DFT results

crystal; space group; system; functional; remark; result; experiment
sodium zinc fluoride; Pnma; -1.5% biaxial strain in the (001) plane; PBE; -; CBM effective mass 0.50 mₑ; -
AlGa4In2As7; Imm2; -; PET-OMat-S+D3(BJ) (machine-learned potential); -; Debye temperature Θ_D from the average sound velocity 290.2 K; -
ordered AlSe0.5S0.5; P-6m2; -; r2SCAN; -; "average ε_∞ 5.801; mean long-wavelength refractive index 2.408; birefringence (n_e − n_o) -0.299"; -
pretulite (scandium phosphate); -; -1.5% uniaxial strain along [110]; PBEsol; -; "lowest zone-center optical phonon frequency (negative if imaginary) 117.1 1/cm; average ε_∞ 3.847; mean long-wavelength refractive index 1.962"; -
6H-ZnSe; P63mc; +3% uniaxial strain along [1-100], other dimensions held; r2SCAN; -; CBM effective mass 0.13 mₑ; unstrained ZnSe (zincblende, F-43m): electron mass 0.14 m_e (300 K)
ordered Ta0.5Nb0.5O2; Cmmm; -; PBEsol; -; "cell parameter a 6.977 Å; length of lattice vector b 6.984 Å; cell parameter along the c axis 2.874 Å; ρ 8.011 g/cm3; mean nearest-neighbor separation 2.011 Å"; -
NbRuSr2O6; P4/mmm; -; PBE; -; "mean density of states in a window of roughly ±0.2 eV centred on E_F 0.297 states/eV per atom; spin polarization P close to the Fermi level 3.26 %; largest local magnetic moment (spin contribution) 0.362 Bohr magnetons"; -
KNaVNbO6; Pmmm; -; PBE; without LO-TO splitting; highest Γ-point phonon frequency 812 1/cm; -
GaIn2As3; I-4m2; +3% biaxial strain in the (001) plane; revTPSS; -; "elastic strain energy 10.21 meV atom⁻¹; mean in-plane normal stress in the tension-positive convention 2.081 GPa"; -
L11 NiCu; R-3m; at 3 GPa; PBE; -; lowest zone-center optical phonon frequency (negative if imaginary) 126.9 1/cm; -
TiFe2PbO6; R3; -; revPBE; doubtful: it includes the strain energy of another functional's geometry; E_f -1.51 eV/atom; -
PtNiAl; P3m1; -; PBE; -; "basal-plane resistivity scaling figure of merit (ρ_0λ) 7.081 10⁻¹⁶ Ω m²; ρλ along the c-axis 15.30 10⁻¹⁶ Ω m²"; -
Cu2CoTi; P4mm; +1.5% biaxial strain in the (001) plane, other dimensions held; EAM (force field); doubtful: it relaxed to a cell whose proportions differ from the given one's by over 8%; "elastic strain energy 4.010 meV atom⁻¹; mean in-plane normal stress in the tension-positive convention 3.122 GPa"; -
Al3BN2As2; Pmm2; -; PBE; -; theoretical E_gap 0.00 eV; -
AlGaInP3; P3m1; +4.5% shear strain between [0001] and [11-20]; r2SCAN; -; "elastic strain energy 5.598 meV atom⁻¹; τ 1.797 GPa"; -
bismuth vanadate; P4/nbm; -1% biaxial strain in the (001) plane; r2SCAN; -; theoretical E_g^dir 1.568 eV; -